DFT results

GeV2O7 (Pa-3) was studied in hybrid DFT (HSE06), where its atomic volume equals 15 A^3/atom.
Within the bands' velocities (r2SCAN, with PBEsol's spin-orbit correction), Re3Ta5 (Im-3m) (spin-orbit: if heavy) is found to have a ħω_p (r²SCAN) of 5.24 eV.